DFT results

Task: estimate the DD-RSH-CAM result for Ge replacing Mg in MgZnSe2 [P-4m2] (an ordered alloy) (remark: a charge may not be stable).
Answer: zero phonon line (hole capture at charge +1) 1.93 eV, relaxation energy (hole capture at charge +1) 0.74 eV, mean phonon energy (hole capture at charge +1) 23 meV, lower bound on the Huang Rhys factor (hole capture at charge +1) 32.5, classical barrier to nonradiative capture (hole capture at charge +1) 0.47 eV and emission peak if radiative (hole capture at charge +1) 1.19 eV

Task: estimate the r2SCAN with HSE06 band edges result for Se replacing N in Si2CN4 [Aea2] (on the 8b site with 1 C neighbours at a mean 1.21 Å) (remark: this method missed its lab check on levels).
Answer: zero phonon line (electron capture at charge +1) 3.27 eV, relaxation energy (electron capture at charge +1) 1.54 eV, mean phonon energy (electron capture at charge +1) 95 meV, lower bound on the Huang Rhys factor (electron capture at charge +1) 16.2, classical barrier to nonradiative capture (electron capture at charge +1) 0.48 eV and emission width at 300 K (electron capture at charge +1) 0.92 eV

Task: estimate the HSE06 result for an interstitial Ru atom in InAl3As4 [P-43m] (an ordered alloy) (remark: a lower state may be missing; this method missed its lab check on levels).
Answer: zero phonon line (electron capture at charge +1) 1.29 eV, relaxation energy (electron capture at charge +1) 0.22 eV, mean phonon energy (electron capture at charge +1) 26 meV, lower bound on the Huang Rhys factor (electron capture at charge +1) 8.3, classical barrier to nonradiative capture (electron capture at charge +1) 1.33 eV and emission peak if radiative (electron capture at charge +1) 1.08 eV

Task: estimate the HSE06 result for Ti replacing In in InAl3P4 [P-43m] (an ordered alloy) (remark: this method missed its lab check on levels).
Answer: zero phonon line (electron capture at charge +1) 1.52 eV, relaxation energy (electron capture at charge +1) 0.21 eV, mean phonon energy (electron capture at charge +1) 46 meV, lower bound on the Huang Rhys factor (electron capture at charge +1) 4.5, classical barrier to nonradiative capture (electron capture at charge +1) 2.07 eV and emission peak if radiative (electron capture at charge +1) 1.31 eV

Task: estimate the r2SCAN+rVV10 with HSE06 band edges + a polaron self-interaction correction result for Y replacing Cd in Mg3CdTe4 [P-43m] (an ordered alloy) (remark: this method missed its lab check on levels).
Answer: zero phonon line (hole capture at charge 0) 2.58 eV, relaxation energy (hole capture at charge 0) 0.18 eV, mean phonon energy (hole capture at charge 0) 29 meV, lower bound on the Huang Rhys factor (hole capture at charge 0) 6.2, classical barrier to nonradiative capture (hole capture at charge 0) 7.83 eV and emission width at 300 K (hole capture at charge 0) 0.24 eV

Q: What does HSE06 give for B replacing Sc in ScAl7N8 [Cm] (an ordered alloy)?
A: The zero phonon line (electron capture at charge +1) is 4.53 eV, the relaxation energy (electron capture at charge +1) is 1.38 eV, the mean phonon energy (electron capture at charge +1) is 59 meV, the lower bound on the Huang Rhys factor (electron capture at charge +1) is 23.3, the classical barrier to nonradiative capture (electron capture at charge +1) is 1.80 eV and the emission peak if radiative (electron capture at charge +1) is 3.15 eV.

Task: estimate the DD-RSH-CAM result for Be replacing La in rhombohedral LaAlO3 (remark: a charge may not be stable; this method missed its lab check on levels).
Answer: zero phonon line (electron capture at charge 0) 4.97 eV, relaxation energy (electron capture at charge 0) 1.38 eV, mean phonon energy (electron capture at charge 0) 65 meV, lower bound on the Huang Rhys factor (electron capture at charge 0) 21.3, classical barrier to nonradiative capture (electron capture at charge 0) 2.34 eV and emission peak if radiative (electron capture at charge 0) 3.59 eV

Q: What does r2SCAN with HSE06 band edges give for Pt replacing Ga in zincblende GaP?
A: The zero phonon line (electron capture at charge 0) is 1.36 eV, the relaxation energy (electron capture at charge 0) is 0.15 eV, the mean phonon energy (electron capture at charge 0) is 32 meV, the lower bound on the Huang Rhys factor (electron capture at charge 0) is 4.6, the classical barrier to nonradiative capture (electron capture at charge 0) is 2.49 eV and the emission width at 300 K (electron capture at charge 0) is 0.22 eV.

Task: estimate the HSE06 result for an interstitial Pd atom in cubic ZnS (remark: a lower state may be missing; this method missed its lab check on levels).
Answer: zero phonon line (electron capture at charge +1) 2.45 eV, relaxation energy (electron capture at charge +1) 0.91 eV, emission peak if radiative (electron capture at charge +1) 1.54 eV and emission width at 300 K (electron capture at charge +1) 0.52 eV

Q: What does HSE06 give for Be on Mo's site in 2H-MoSe2 [P63/mmc]?
A: The zero phonon line (hole capture at charge -2) is 1.05 eV, the relaxation energy (hole capture at charge -2) is 0.05 eV, the emission peak if radiative (hole capture at charge -2) is 0.99 eV and the emission width at 300 K (hole capture at charge -2) is 0.12 eV.

Q: What does DD-RSH-CAM give for vanadium replacing Al in Al2SbAs [P-4m2] (an ordered alloy) (remark: this method missed its lab check on levels)?
A: The zero phonon line (hole capture at charge -1) is 0.79 eV, the relaxation energy (hole capture at charge -1) is 0.24 eV, the mean phonon energy (hole capture at charge -1) is 26 meV, the lower bound on the Huang Rhys factor (hole capture at charge -1) is 9.0, the classical barrier to nonradiative capture (hole capture at charge -1) is 0.32 eV and the emission peak if radiative (hole capture at charge -1) is 0.55 eV.

Task: estimate the HSE06 result for Pt replacing B in cubic BAs [F-43m].
Answer: zero phonon line (hole capture at charge -1) 1.20 eV

Q: What does HSE06 give for Ce replacing Pb in tetragonal PbTiO3 [P4mm] (remark: not checked against measurements)?
A: The zero phonon line (electron capture at charge +2) is 2.26 eV, the relaxation energy (electron capture at charge +2) is 1.14 eV, the mean phonon energy (electron capture at charge +2) is 65 meV, the lower bound on the Huang Rhys factor (electron capture at charge +2) is 17.6, the classical barrier to nonradiative capture (electron capture at charge +2) is 0.27 eV and the emission peak if radiative (electron capture at charge +2) is 1.12 eV.

Q: What does r2SCAN with HSE06 band edges give for interstitial C in Ga3AlP4 [P-43m] (an ordered alloy) (remark: a lower state may be missing)?
A: The zero phonon line (hole capture at charge -1) is 1.45 eV, the relaxation energy (hole capture at charge -1) is 0.32 eV, the mean phonon energy (hole capture at charge -1) is 51 meV, the lower bound on the Huang Rhys factor (hole capture at charge -1) is 6.3, the classical barrier to nonradiative capture (hole capture at charge -1) is 0.99 eV and the emission width at 300 K (hole capture at charge -1) is 0.35 eV.

Q: What does r2SCAN with HSE06 band edges give for Br on O's site in YAG (Y3Al5O12) [Ia-3d] (remark: this method missed its lab check on levels)?
A: The zero phonon line (electron capture at charge +2) is 5.15 eV, the relaxation energy (electron capture at charge +2) is 1.17 eV, the mean phonon energy (electron capture at charge +2) is 60 meV, the classical barrier to nonradiative capture (electron capture at charge +2) is 3.38 eV and the emission width at 300 K (electron capture at charge +2) is 0.69 eV.

Task: estimate the r2SCAN with HSE06 band edges result for Ba on Hf's site in HfO2 [P42/nmc].
Answer: zero phonon line (electron capture at charge 0) 4.47 eV, relaxation energy (electron capture at charge 0) 3.35 eV, mean phonon energy (electron capture at charge 0) 81 meV, lower bound on the Huang Rhys factor (electron capture at charge 0) 41.1 and classical barrier to nonradiative capture (electron capture at charge 0) 0.09 eV

Task: estimate the r2SCAN with HSE06 band edges result for an interstitial W atom in Ga7AlAs8 [F-43m] (an ordered alloy) (remark: a lower state may be missing).
Answer: zero phonon line (hole capture at charge 0) 0.84 eV, relaxation energy (hole capture at charge 0) 0.16 eV, mean phonon energy (hole capture at charge 0) 20 meV, lower bound on the Huang Rhys factor (hole capture at charge 0) 7.7, classical barrier to nonradiative capture (hole capture at charge 0) 0.74 eV and emission width at 300 K (hole capture at charge 0) 0.22 eV

Q: What does r2SCAN with HSE06 band edges give for an interstitial Co atom in ferroelectric LiTaO3 [R3c] (remark: a lower state may be missing)?
A: The zero phonon line (hole capture at charge +1) is 3.49 eV, the relaxation energy (hole capture at charge +1) is 1.00 eV, the mean phonon energy (hole capture at charge +1) is 64 meV, the lower bound on the Huang Rhys factor (hole capture at charge +1) is 15.6, the classical barrier to nonradiative capture (hole capture at charge +1) is 1.56 eV and the emission width at 300 K (hole capture at charge +1) is 0.65 eV.

Q: What does DD-RSH-CAM give for W replacing Pb in rocksalt PbSe (remark: a charge may not be stable; this method missed its lab check on levels)?
A: The zero phonon line (electron capture at charge +2) is 0.37 eV, the relaxation energy (electron capture at charge +2) is 0.22 eV, the mean phonon energy (electron capture at charge +2) is 17 meV, the lower bound on the Huang Rhys factor (electron capture at charge +2) is 13.1 and the classical barrier to nonradiative capture (electron capture at charge +2) is 0.02 eV.

Q: What does r2SCAN+rVV10 with HSE06 band edges give for Ge replacing Te in rhombohedral Bi2Te3 [R-3m] (on the 6c site with 3 Bi + 2 Te neighbours at a mean 3.36 Å) (remark: this method missed its lab check on levels)?
A: The zero phonon line (electron capture at charge +4) is 0.47 eV.

Q: What does DD-RSH-CAM give for interstitial Ti in cubic Sc2O3 [Ia-3] (remark: a lower state may be missing; this method missed its lab check on levels)?
A: The zero phonon line (hole capture at charge +2) is 3.97 eV, the relaxation energy (hole capture at charge +2) is 1.24 eV, the emission peak if radiative (hole capture at charge +2) is 2.73 eV and the emission width at 300 K (hole capture at charge +2) is 0.74 eV.

Q: What does HSE06 give for Hf replacing Al in GaAlSb2 [P-4m2] (an ordered alloy) (remark: this method missed its lab check on levels)?
A: The zero phonon line (hole capture at charge 0) is 0.79 eV, the relaxation energy (hole capture at charge 0) is 0.06 eV, the emission peak if radiative (hole capture at charge 0) is 0.73 eV and the emission width at 300 K (hole capture at charge 0) is 0.13 eV.

Q: What does r2SCAN with HSE06 band edges give for Mo replacing Ga in GaAl3P4 [P-43m] (an ordered alloy)?
A: The zero phonon line (hole capture at charge 0) is 1.47 eV, the relaxation energy (hole capture at charge 0) is 0.21 eV, the mean phonon energy (hole capture at charge 0) is 40 meV, the lower bound on the Huang Rhys factor (hole capture at charge 0) is 5.1, the classical barrier to nonradiative capture (hole capture at charge 0) is 1.92 eV and the emission width at 300 K (hole capture at charge 0) is 0.27 eV.

Q: What does r2SCAN with HSE06 band edges give for Ir replacing Si in zircon (ZrSiO4)?
A: The zero phonon line (hole capture at charge -1) is 3.87 eV, the relaxation energy (hole capture at charge -1) is 0.75 eV, the mean phonon energy (hole capture at charge -1) is 82 meV, the lower bound on the Huang Rhys factor (hole capture at charge -1) is 9.1, the classical barrier to nonradiative capture (hole capture at charge -1) is 3.25 eV and the emission width at 300 K (hole capture at charge -1) is 0.61 eV.

Q: What does r2SCAN with HSE06 band edges give for Mo replacing Zn in Zn4SeS3 [P-43m] (an ordered alloy)?
A: The zero phonon line (electron capture at charge +2) is 1.85 eV, the relaxation energy (electron capture at charge +2) is 0.42 eV, the mean phonon energy (electron capture at charge +2) is 29 meV, the lower bound on the Huang Rhys factor (electron capture at charge +2) is 14.6, the classical barrier to nonradiative capture (electron capture at charge +2) is 1.21 eV and the emission width at 300 K (electron capture at charge +2) is 0.37 eV.

Task: estimate the r2SCAN+rVV10 with HSE06 band edges result for Au replacing Hf in CdI2-type HfS2 (remark: a charge may not be stable).
Answer: zero phonon line (electron capture at charge 0) 1.15 eV, relaxation energy (electron capture at charge 0) 0.55 eV, mean phonon energy (electron capture at charge 0) 24 meV, lower bound on the Huang Rhys factor (electron capture at charge 0) 23.1, classical barrier to nonradiative capture (electron capture at charge 0) 0.16 eV and emission width at 300 K (electron capture at charge 0) 0.41 eV

Task: estimate the r2SCAN+rVV10 with HSE06 band edges result for interstitial Cr in Ge4SeS3 [P-1] (an ordered alloy) (remark: a lower state may be missing).
Answer: zero phonon line (hole capture at charge 0) 0.99 eV

Task: estimate the r2SCAN with HSE06 band edges result for an interstitial Pt atom in GaAl7N8 [Cm] (an ordered alloy) (remark: a lower state may be missing; not converged with the cell's size).
Answer: zero phonon line (electron capture at charge +1) 3.26 eV, relaxation energy (electron capture at charge +1) 1.04 eV and emission width at 300 K (electron capture at charge +1) 0.65 eV

Q: What does DD-RSH-CAM give for Co replacing Ga in corundum-type Ga2O3 (remark: this method missed its lab check on levels)?
A: The zero phonon line (hole capture at charge -1) is 3.30 eV, the relaxation energy (hole capture at charge -1) is 1.15 eV, the mean phonon energy (hole capture at charge -1) is 72 meV, the lower bound on the Huang Rhys factor (hole capture at charge -1) is 16.0, the classical barrier to nonradiative capture (hole capture at charge -1) is 1.00 eV and the emission peak if radiative (hole capture at charge -1) is 2.15 eV.

Task: estimate the r2SCAN with HSE06 band edges result for interstitial Ru in MgAl2O4 spinel [Fd-3m] (remark: a lower state may be missing; an unsure finite-size correction).
Answer: zero phonon line (electron capture at charge +3) 4.49 eV, relaxation energy (electron capture at charge +3) 0.91 eV, mean phonon energy (electron capture at charge +3) 87 meV, classical barrier to nonradiative capture (electron capture at charge +3) 3.50 eV and emission width at 300 K (electron capture at charge +3) 0.69 eV

Q: What does HSE06 give for Re on Y's site in YAl3N4 [Cm] (an ordered alloy)?
A: The zero phonon line (hole capture at charge +1) is 1.88 eV, the relaxation energy (hole capture at charge +1) is 0.73 eV, the mean phonon energy (hole capture at charge +1) is 69 meV, the lower bound on the Huang Rhys factor (hole capture at charge +1) is 10.6, the classical barrier to nonradiative capture (hole capture at charge +1) is 0.46 eV and the emission peak if radiative (hole capture at charge +1) is 1.15 eV.

Task: estimate the r2SCAN+rVV10 with HSE06 band edges result for Rh replacing Cd in wurtzite CdS.
Answer: zero phonon line (electron capture at charge +1) 1.57 eV, relaxation energy (electron capture at charge +1) 0.37 eV, mean phonon energy (electron capture at charge +1) 32 meV, lower bound on the Huang Rhys factor (electron capture at charge +1) 11.4, classical barrier to nonradiative capture (electron capture at charge +1) 0.98 eV and emission width at 300 K (electron capture at charge +1) 0.35 eV